Computed values

Within HSE06, a neutral In-site vacancy (site 2 of 4) in In4NAs3 [P21] (supercell size: 32 atoms, reference: pure elements) (remark: doubtful: it includes the strain energy of another functional's geometry) is found to have an E_f of 2.05 eV. HfPtPd2 [Cmcm] was studied in PET-MAD-S 1.6 (machine-learned potential), where its min. optical phonon freq. at Γ (imag. as negative) equals 78.73 cm⁻¹. BaPtMnGa [Cm] was studied in HSE12s, where its magnetic moment equals 1.07 μB/atom. Within r2SCAN, Sr2AgBi (1 1 0) [Fm-3m] (d_slab = 5.6 Å) is found to have an EA of 2.78 eV. Within r2SCAN, Y2SbTe [P4/mmm] is found to have a mean atomic volume of 29.5 Å3/atom. Within PBEsol, CuAuAl2Se4 [I-4] is found to have a B0 of 71 GPa. Nb2Ni2GeSi [Pmc21] was studied in vdW-DF-cx, where its D(E) averaged from about 0.4 eV below to about 0.4 eV above EF equals 0.628 states/eV per atom. Cs2HfBr4ClI [I4mm] was studied in PBEsol, where its relative permittivity εr (electronic contribution, averaged over directions) equals 3.542, its isotropically averaged refractive index n(λ → ∞) equals 1.882 and its signed birefringence (nε − nω) equals 0.009. Within PBEsol+DMFT, substitutional Cr on the Ti site (site 4 of 5) in Hf2ZrTi5N8 [R3m] (doped with 6.67% chromium) is found to have a largest paramagnetic-state d-shell local moment at long times of 1.672 μ_B and a largest equal-time local magnetic moment of any d shell of 2.310 μ_B. Substitutional Nb on the Ta site in TaCoSi [F-43m] (1 of 8 replaced) was studied in HSE06, where its calculated largest eigenvalue gap in the neighborhood of the Fermi level equals 1.819 eV and its calculated HOMO-LUMO gap equals 1.819 eV. A neutral Ta-site vacancy (site 5 of 7) in Ta13Nb3 [Amm2] (supercell of 32 atoms) was studied in PBEsol (remark: doubtful), where its D(E) averaged from about 0.4 eV below to about 0.4 eV above EF equals 1.212 states/eV per atom. A 2D slab of Ni5SnSe2 [I4/mmm] (1 ML) was studied in LDA, where its cleavage energy Ecl equals 0.34 J m⁻². In2SnSe [I-42d] was studied in r2SCAN, where its mean atomic volume equals 33.2 Å3/atom. Within r2SCAN, neutral Ga on the Y site in YZn6Ga2 [P4/mmm] (supercell size: 36 atoms, reference: pure elements) is found to have an E_f of 3.56 eV. Within r2SCAN, substitutional Be on the Ni site in wolframite-type nickel molybdate (1 of 4 replaced) (remark: not the ground state) is found to have a total spin moment per cell of 6 μ_B and a largest on-site spin moment of 1.659 μ_B. Substitutional Ag on the Ti site (3-fold site) in ε-titanium monoxide (1 of 18 replaced) was studied in HSE06, where its energy of substitution equals 5.65 eV. LaSc5Zn4 (1 0 1) [P4/mmm] (d_slab = 9.8 Å) was studied in PBEsol, where its workfunction equals 3.58 eV. Within LDA, neutral Pt on the Se site (site 2 of 2) in Pt3TeSSe4 [P3] (supercell of 27 atoms) is found to have a D(E) averaged from about 0.4 eV below to about 0.4 eV above EF of 0.270 states/eV per atom. MoPd12Sn3 [P4/mmm] was studied in r2SCAN, where its lattice parameter a equals 3.977 Å and its length of lattice vector c equals 15.93 Å. The (100) surface of MgY4In3 [I4/mmm] (13.1 Å film) was studied in PBEsol, where its D(E) averaged from about 0.2 eV below to about 0.2 eV above EF equals 0.899 states/eV per atom. Within r2SCAN, the (10-11) surface of W6Fe7 [R-3m] (4.0 Å film) is found to have a D(E) averaged from about 0.2 eV below to about 0.2 eV above EF of 0.726 states/eV per atom, a spin polarization around the Fermi energy of -24.75 % and a largest on-site spin moment of 3.110 μ_B. Cd2SSe (1 1 0) [I-42d] (d_slab = 8.4 Å) was studied in r2SCAN, where its specific surface energy equals 0.40 J m⁻². Substitutional Ga on the Si site (site 4 of 6) in Si2CGe [Cm] (doped with 8.33% gallium) was studied in LAK, where its D(E) averaged from about 0.4 eV below to about 0.4 eV above EF equals 0.098 states/eV per atom. HfPd3 (0001) [R-3m] (d_slab = 11.5 Å) was studied in LDA (remark: doubtful: it includes the strain energy of another functional's geometry), where its specific surface energy equals 1.93 J m⁻².